r²SCAN+rVV10 predicts that monoclinic P21/c ZrO2 with 12.5% cation-site Fe doping and 3.12% of O sites vacant for charge compensation (stress-free, one quasi-random Zr28Fe4O62 cell) has a mean Born effective charge of Fe of 3.76 e, a mean Born effective charge of Zr of 5.31 e and a mean Born effective charge of O of -2.64 e.